formula & symmetry & system & method & remark & result \\
\hline
Bi$_{3}$SbS$_{6}$ & P-1, No. 2 & no spin & r2SCAN+rVV10 & - & volume 26.2 Å^3/atom \\
Cu$_{7}$Ge & Fm-3m, No. 225 & - & r²SCAN & - & average formation energy E$_{f}$ for a vacancy set 0.84 eV \\
Sn15SiO32 & Fmmm & (211) surface & r²SCAN & - & surface formation energy 1.67 J/m2 \\
Hf2TcAl & P4/mmm & (001) surface & r²SCAN & on the Hf side of (001), next to Hf & r2SCAN E$_{act}$ for surface dissociation of CH$_{4}$ (gas-phase initial state) 0.869 eV; r²SCAN transition state energy for dissociative chemisorption of CH$_{4}$ 0.87 eV \\
Ba$_{4}$Ge$_{2}$O & P2$_{1}$/m, No. 11 & - & r²SCAN & - & net magnetization 0.00 μB per atom \\
Mg$_{16}$In$_{8}$AsP$_{7}$N$_{32}$ & Cm, No. 8 & - & r2SCANh & - & calculated energy gap 3.10 eV \\
TiGeSi & Cmcm, No. 63 & (010)-oriented surface & RPBE & - & DFT (RPBE) adsorption energy for H* 0.202 eV \\
Rb$_{2}$TiP$_{2}$ & Ibam, No. 72 & - & r²SCAN & - & splitting between the lowest and next conduction bands at the conduction band minimum 0.07 eV; smallest separation ΔE$_{min}$ to the next band for near-edge hole states 0.81 eV; smallest principal effective mass of holes 0.18 m₀; largest principal effective mass of holes 5.55 m₀; splitting between the spin-up and spin-down valence band maxima 0.00 eV; separation ΔE between the top valence band and the next lower band at the hole band edge 0.89 eV \\
Co$_{2}$MnSb & P4/mmm, No. 123 & - & r²SCAN & - & rigidity modulus 88 GPa; tensile modulus 226 GPa \\
FeCo$_{3}$ & Fm-3m, No. 225 & - & r²SCAN & - & bulk modulus 204 GPa \\
Mn$_{6}$Ni$_{16}$As$_{7}$ & Fm-3m, No. 225 & (111)-oriented surface, slab: large & RPBE & - & DFT (RPBE) adsorption energy for H* -0.619 eV \\
pyroxene CaCoGe$_{2}$O$_{6}$ & - & - & r²SCAN & - & formation energy per atom -2.05 eV atom⁻¹ \\
Au6Zn8Sn & R-3 & - & r²SCAN & - & net magnetization 0.00 μB per atom \\
NbWB2 & Amm2 & - & r²SCAN & - & formation energy per atom -0.63 eV atom⁻¹ \\
zinc-blende GaBi & F-43m & (110) surface & RPBE & - & work function φ 4.08 eV \\
Sr$_{2}$TiO$_{4}$ (strontium orthotitanate) & Pbam, No. 55 & - & HSE06 & - & net magnetization 0.00 μB per atom \\
Pb$_{5}$Zr$_{5}$O$_{14}$ & P1, No. 1 & - & r2SCAN+U+rVV10 & - & net magnetization 0.00 μB per atom \\
ordered Sr$_{0.5}$Ca$_{0.5}$O$_{2}$ & C2/m, No. 12 & neutral Sr vacancy defect, Sr-rich & r²SCAN & - & formation enthalpy 7.30 eV \\
Ti$_{4}$MoTe$_{4}$ & I4/m, No. 87 & (120)-oriented surface & PBEsol & - & surface formation energy 0.57 J/m2 \\
VCoB3 & Cmcm & - & r2SCAN+rVV10 & - & theoretical density 6.17 g/cc; energy relative to competing phases -4 meV per atom; cohesive energy per atom 6.38 eV atom⁻¹; density of states at the Fermi level 0.33 per eV per atom \\
Lu$_{2}$Ir$_{5}$B$_{4}$ & Fmmm, No. 69 & - & r²SCAN & - & calculated energy gap 0.00 eV \\
Nb3Co & Pm-3n & (100) surface, slab: large & r²SCAN & - & DFT-r2SCAN adsorption energy of atomic fluorine -2.241 eV \\
Ag$_{2}$InGaTe$_{2}$Se$_{2}$ & C2, No. 5 & - & r2SCAN+rVV10 & - & volume 28.9 Å^3/atom \\
Ba$_{3}$W$_{2}$O$_{9}$ & R-3c, No. 167 & (01-12)-oriented surface & r²SCAN & - & surface formation energy 0.45 J/m2 \\